A neutral Nb-on-Al antisite (site 1 of 6) in Ta2NbNi3Al6 (Cm) (36-atom cell) was studied in DFT-r2SCAN, where its average outward relaxation of the first-neighbor shell around the defect equals 0.017 Å and its maximum host-atom displacement equals 0.126 Å.
Within DFT-r2SCAN, a neutral barium vacancy in tetragonal AlBaGa2Zn (I-4m2, no. 119) (25-atom cell) is found to have an average outward relaxation of the first-neighbor shell around the defect of -0.040 Å and a maximum host-atom displacement of 0.082 Å.
A neutral tellurium vacancy (5-fold site) in tetragonal CaLa6Te8 (I4/mmm, no. 139) (30-atom cell) was studied in DFT-r2SCAN, where its average outward relaxation of the first-neighbor shell around the defect equals -0.007 Å and its maximum host-atom displacement equals 0.145 Å.
Within DFT-PBEsol, a neutral H vacancy (site 1 of 4) in AgC2N2H4S (P-1) (60-atom cell) is found to have an average outward relaxation of the first-neighbor shell around the defect of 0.085 Å and a maximum host-atom displacement of 0.246 Å.
Within DFT-PBEsol, a neutral molybdenum vacancy in tetragonal Fe4Mo (I4/m, no. 87) (25-atom cell) (remark: doubtful) is found to have an average outward relaxation of the first-neighbor shell around the defect of -0.047 Å and a maximum host-atom displacement of 0.088 Å.
A neutral bismuth antisite on the molybdenum site in orthorhombic BiMoO4 (Pnc2, no. 30) (24-atom cell) was studied in DFT-r2SCAN, where its average outward relaxation of the first-neighbor shell around the defect equals 0.257 Å and its maximum host-atom displacement equals 0.835 Å.
Within DFT-r2SCAN, a neutral Si vacancy (site 2 of 3) in Ge3Si3C2 (Pmm2) (32-atom cell) is found to have an average outward relaxation of the first-neighbor shell around the defect of -0.344 Å and a maximum host-atom displacement of 0.460 Å.
Within DFT-r2SCAN, a neutral molybdenum vacancy (site 1 of 3) in orthorhombic Al10CuMo4Ni (Pmmm, no. 47) (32-atom cell) is found to have an average outward relaxation of the first-neighbor shell around the defect of 0.014 Å and a maximum host-atom displacement of 0.187 Å.
Within DFT-r2SCAN, a neutral osmium antisite on the germanium site (next to 6 Os and 3 Sc) in hexagonal GeOsSc (P-62m, no. 189) (27-atom cell) is found to have an average outward relaxation of the first-neighbor shell around the defect of 0.029 Å and a maximum host-atom displacement of 0.175 Å.
A neutral yttrium antisite on the bismuth site in tetragonal BiGe2Y2 (P4/mbm, no. 127) (30-atom cell) was studied in DFT-r2SCAN, where its average outward relaxation of the first-neighbor shell around the defect equals -0.213 Å and its maximum host-atom displacement equals 0.441 Å.
A neutral zinc vacancy (site 1 of 2) in rhombohedral CdS3Zn2 (R3m, no. 160) (24-atom cell) was studied in DFT-r2SCAN, where its average outward relaxation of the first-neighbor shell around the defect equals -0.016 Å and its maximum host-atom displacement equals 0.216 Å.
Within DFT-r2SCAN, a neutral titanium vacancy (site 4 of 4) in trigonal Al5CuTi4 (P3m1, no. 156) (40-atom cell) is found to have an average outward relaxation of the first-neighbor shell around the defect of -0.029 Å and a maximum host-atom displacement of 0.493 Å.
Within DFT-r2SCAN, a neutral C vacancy (next to 6 Nb) in HfNbInC (P-3m1) (32-atom cell) is found to have an average outward relaxation of the first-neighbor shell around the defect of -0.066 Å and a maximum host-atom displacement of 0.070 Å.
Within DFT-r2SCAN, a neutral calcium vacancy (9-fold site) in orthorhombic BiCa5Si2 (Fmmm, no. 69) (32-atom cell) is found to have an average outward relaxation of the first-neighbor shell around the defect of -0.053 Å and a maximum host-atom displacement of 0.373 Å.
A neutral W-on-Nb antisite in NbWTi2C4 (R-3m) (32-atom cell) was studied in DFT-r2SCAN, where its average outward relaxation of the first-neighbor shell around the defect equals -0.027 Å and its maximum host-atom displacement equals 0.027 Å.
Within DFT-r2SCAN, a neutral phosphorus vacancy in orthorhombic Cs2GeP2 (Ibam, no. 72) (30-atom cell) is found to have an average outward relaxation of the first-neighbor shell around the defect of -0.050 Å and a maximum host-atom displacement of 0.272 Å.
A neutral antimony vacancy (next to 3 Ga and 1 In) in trigonal GaIn2PSb2 (P3m1, no. 156) (24-atom cell) was studied in DFT-r2SCAN, where its average outward relaxation of the first-neighbor shell around the defect equals -0.211 Å and its maximum host-atom displacement equals 0.623 Å.
A neutral iridium vacancy (site 2 of 3) in orthorhombic Ir5Ti6W (Cmmm, no. 65) (36-atom cell) was studied in DFT-r2SCAN (remark: doubtful: the result may have an error that comes from the set-up or the analysis), where its average outward relaxation of the first-neighbor shell around the defect equals -0.041 Å.
Within DFT-r2SCAN, a neutral In vacancy (site 1 of 2) in In2GaN3 (R3) (24-atom cell) is found to have an average outward relaxation of the first-neighbor shell around the defect of 0.307 Å and a maximum host-atom displacement of 0.378 Å.
Within DFT-HSE06, a neutral Si-on-Mg antisite in MgCu2SiS2Se2 (C2) (32-atom cell) is found to have an average outward relaxation of the first-neighbor shell around the defect of 0.053 Å and a maximum host-atom displacement of 0.292 Å.
Within r2SCAN+D3(BJ), a neutral platinum vacancy (site 2 of 3) in monoclinic Pt3Se8Sn (P2/m, no. 10) (24-atom cell) (remark: doubtful: the cell, or its vacuum, may be too small for this result) is found to have an average outward relaxation of the first-neighbor shell around the defect of 0.169 Å and a maximum host-atom displacement of 0.700 Å.
Within DFT-r2SCAN, a neutral arsenic vacancy (site 3 of 3) in rhombohedral Al6As5Sb (R3, no. 146) (48-atom cell) is found to have an average outward relaxation of the first-neighbor shell around the defect of -0.046 Å and a maximum host-atom displacement of 1.047 Å.
A neutral scandium antisite on the copper site in cubic CuGaHfSc (F-43m, no. 216) (32-atom cell) was studied in DFT-r2SCAN, where its average outward relaxation of the first-neighbor shell around the defect equals 0.122 Å and its maximum host-atom displacement equals 0.141 Å.
A neutral sulfur antisite on the selenium site (site 2 of 5) in monoclinic Mo2S5Se5W3 (Cm, no. 8) (30-atom cell) was studied in r2SCAN+D3(BJ), where its average outward relaxation of the first-neighbor shell around the defect equals -0.008 Å and its maximum host-atom displacement equals 0.045 Å.